Computed values

With DFT-PBE, we obtain for Mn2FePt (No. 123) a formation energy of -0.06 eV/atom.